| Formula | Case | Functional | Remark | Result |
|---|---|---|---|---|
| H loss from adsorbed CH3CH(CH3)OH to give CH3CH(CH2)OH* and H* on Rh(111) after preadsorption of 1.9 C5H5 per nm² | surface cell area 1.57 nm² | rev-vdW-DF2 | - | transition-state C–H bond length for the bond being broken 1.52 angstrom; abs(ν_imag) at the TS, rigid slab 959 1/cm; net charge on the adsorbate at the saddle point (Bader partitioning) -0.08 e; zero-point energy correction to the forward activation energy -0.17 eV |
| cyclo[CCHCHCHCH]* → cyclo[CCCHCHCH]* + H* on Al/Cu-terminated θ-CuAl2(101) | - | rev-vdW-DF2 | - | transition-state C–H bond length for the bond being broken 1.67 angstrom; abs(ν_imag) at the TS, rigid slab 725 1/cm; net charge on the adsorbate at the saddle point (Bader partitioning) -1.96 e; zero-point energy correction to the forward activation energy -0.19 eV |
| the reaction CH3CNCH* → CH2CNCH* + H* on Co/Si-terminated CoSi2(110) | - | rev-vdW-DF2 | - | transition-state C–H bond length for the bond being broken 1.58 angstrom; abs(ν_imag) at the TS, rigid slab 819 1/cm; net charge on the adsorbate at the saddle point (Bader partitioning) -2.13 e; zero-point energy correction to the forward activation energy -0.16 eV |
| reaction Ni(CH2CHCH2)(Cp)* → Ni(cyclo[CCHCHCHCH])(CH2CHCH2)* + H* on Ni/Si-terminated NiSi(010) (axes b < a < c) | - | rev-vdW-DF2 | the barrier may be far too high, as the path may not begin at the reactant's lowest pose | transition-state C–H bond length for the bond being broken 1.55 angstrom; abs(ν_imag) at the TS, rigid slab 868 1/cm; net charge on the adsorbate at the saddle point (Bader partitioning) -0.93 e; zero-point energy correction to the forward activation energy -0.13 eV |
| reaction Ru(EtCp)(dmpd)* → Ru(CH3C(CH)CHC(CH2)CH3)(EtCp)* + H* on Ru(10-15) precovered with 1.2 dmpd per nm² | 1.69 nm² cell, dmpd: 2,4-dimethylpentadienyl | rev-vdW-DF2 | - | transition-state C–H bond length for the bond being broken 1.55 angstrom; abs(ν_imag) at the TS, rigid slab 854 1/cm; net charge on the adsorbate at the saddle point (Bader partitioning) -0.58 e; zero-point energy correction to the forward activation energy -0.11 eV |
| surface reaction Ta(CH3)2(a) → Ta(CH2)(CH3)(a) + H(a) on the N termination of ε-TaN(10-11) | - | rev-vdW-DF2 | - | transition-state C–H bond length for the bond being broken 1.42 angstrom; abs(ν_imag) at the TS, rigid slab 824 1/cm; net charge on the adsorbate at the saddle point (Bader partitioning) 0.41 e; zero-point energy correction to the forward activation energy -0.14 eV |
| reaction MoH2Cp2* → MoH2(cyclo[CCHCHCHCH])(Cp)* + H* on Si-terminated tetragonal MoSi2(112) precovered with 3.0 (Cp) per nm² | surface cell area 1.65 nm² | rev-vdW-DF2 | the search may have missed a lower arrangement of the layer | transition-state C–H bond length for the bond being broken 1.26 angstrom; abs(ν_imag) at the TS, rigid slab 155 1/cm; net charge on the adsorbate at the saddle point (Bader partitioning) 0.08 e; zero-point energy correction to the forward activation energy -0.10 eV |
| HCN* → CN* + H* step on Al-terminated D0₂₃-ZrAl3(110) | - | rev-vdW-DF2 | - | transition-state C–H bond length for the bond being broken 1.97 angstrom; abs(ν_imag) at the TS, rigid slab 671 1/cm; net charge on the adsorbate at the saddle point (Bader partitioning) -2.70 e; zero-point energy correction to the forward activation energy -0.15 eV |
| CH3CH(CH3)OH* → CH3CH(CH2)OH* + H* on Ir(111) precovered with 7.8 CO/nm² | surface cell area 1.03 nm² | rev-vdW-DF2 | the layer rearranges into a higher form than its reference, and a lower one may exist | transition-state C–H bond length for the bond being broken 1.50 angstrom; abs(ν_imag) at the TS, rigid slab 830 1/cm; net charge on the adsorbate at the saddle point (Bader partitioning) 0.18 e; zero-point energy correction to the forward activation energy -0.12 eV |
| the reaction CH3NC(CH3)NCH2* → CH3NC(CH3)NCH* + H* on Cu(111) | - | rev-vdW-DF2 | - | transition-state C–H bond length for the bond being broken 1.72 angstrom; abs(ν_imag) at the TS, rigid slab 992 1/cm; net charge on the adsorbate at the saddle point (Bader partitioning) -0.65 e; zero-point energy correction to the forward activation energy -0.17 eV |
| reaction MoHCp(CO)3* → MoH(cyclo[CCHCHCHCH])(CO)3* + H* on Mo(110) precovered with 1.7 (Cp) per nm² | surface cell area 1.75 nm² | rev-vdW-DF2 | the barrier may be too high, as the path starts above the reactants' lowest state | transition-state C–H bond length for the bond being broken 1.58 angstrom; abs(ν_imag) at the TS, rigid slab 829 1/cm; net charge on the adsorbate at the saddle point (Bader partitioning) -2.80 e; zero-point energy correction to the forward activation energy -0.16 eV |
| bond-breaking step that turns adsorbed CH2CHC into adsorbed CHCHC plus hydrogen adatom on Si/Ti-terminated Ti5Si3(0001) | - | rev-vdW-DF2 | the program warned about an electronic state | transition-state C–H bond length for the bond being broken 1.49 angstrom; abs(ν_imag) at the TS, rigid slab 975 1/cm; net charge on the adsorbate at the saddle point (Bader partitioning) -2.04 e; zero-point energy correction to the forward activation energy -0.13 eV |
| bond scission of adsorbed Ni(C2H5)Cl that gives Ni(C2H4)Cl* and H* on nickel (111) | - | rev-vdW-DF2 | - | transition-state C–H bond length for the bond being broken 1.41 angstrom; abs(ν_imag) at the TS, rigid slab 633 1/cm; net charge on the adsorbate at the saddle point (Bader partitioning) -0.44 e; zero-point energy correction to the forward activation energy -0.13 eV |
| cleavage of CH2N* into HCN* and H* on Al/Cu-terminated η2-CuAl(001) (setting with b shortest and a longest) | - | rev-vdW-DF2 | - | transition-state C–H bond length for the bond being broken 1.53 angstrom; abs(ν_imag) at the TS, rigid slab 805 1/cm; net charge on the adsorbate at the saddle point (Bader partitioning) -1.70 e; zero-point energy correction to the forward activation energy -0.20 eV |
| reaction Sc(Me-amd)3* → Sc(CH3NC(CH3)NCH2)(Me-amd)2* + H* on Al/Sc-terminated Al3Sc(111) precovered with 15.3 Al per nm² | 2.03 nm² cell, Me-amd: N,N'-dimethylacetamidinate | rev-vdW-DF2 | the surface itself rearranges; the layer rearranges into a higher form than its reference, and a lower one may exist | transition-state C–H bond length for the bond being broken 1.92 angstrom; abs(ν_imag) at the TS, rigid slab 557 1/cm; net charge on the adsorbate at the saddle point (Bader partitioning) -1.28 e; zero-point energy correction to the forward activation energy -0.21 eV |
| reaction Ti(N(CH3)2)4* → Ti(CH3NCH2)(N(CH3)2)3* + H* on Si/Ti-terminated C54-TiSi2(131) (axes a < b < c) | - | rev-vdW-DF2 | - | transition-state C–H bond length for the bond being broken 1.65 angstrom; abs(ν_imag) at the TS, rigid slab 796 1/cm; net charge on the adsorbate at the saddle point (Bader partitioning) -1.15 e; zero-point energy correction to the forward activation energy -0.19 eV |
| the reaction cyclo[C(CO)CHCHCHCH]* + O* → cyclo[C(CO)CCHCHCH]* + OH* on Pt(111) | - | rev-vdW-DF2 | - | transition-state C–H bond length for the bond being broken 1.47 angstrom; H-O separation at the saddle point for the nascent bond 1.18 angstrom; abs(ν_imag) at the TS, rigid slab 1192 1/cm; net charge on the adsorbate at the saddle point (Bader partitioning) -0.56 e; zero-point energy correction to the forward activation energy -0.14 eV |
| the reaction Ru(acac)2(CO)2* → Ru(CH3C(O)CC(CH3)O)(acac)(CO)2* + H* on Al-terminated RuAl(100) precovered with 14.9 Al per nm² | 1.61 nm² cell, acac: acetylacetonate | rev-vdW-DF2 | the layer is metastable | transition-state C–H bond length for the bond being broken 1.76 angstrom; abs(ν_imag) at the TS, rigid slab 992 1/cm; net charge on the adsorbate at the saddle point (Bader partitioning) -2.32 e; zero-point energy correction to the forward activation energy -0.20 eV |
| the reaction cyclo[CH2CH2CH2CH2CH2]* → cyclo[CH2CH2CH2CH2CH]* + H* on Al-terminated NiAl(100) | - | rev-vdW-DF2 | - | transition-state C–H bond length for the bond being broken 1.50 angstrom; abs(ν_imag) at the TS, rigid slab 1209 1/cm; net charge on the adsorbate at the saddle point (Bader partitioning) -0.83 e; zero-point energy correction to the forward activation energy -0.16 eV |
| dissociation of adsorbed CH3N(CH2)CH2 into CH3N(CH)CH2* and H* on Al-terminated Ni2Al3(10-11) | - | rev-vdW-DF2 | - | transition-state C–H bond length for the bond being broken 1.64 angstrom; abs(ν_imag) at the TS, rigid slab 592 1/cm; net charge on the adsorbate at the saddle point (Bader partitioning) -1.52 e; zero-point energy correction to the forward activation energy -0.17 eV |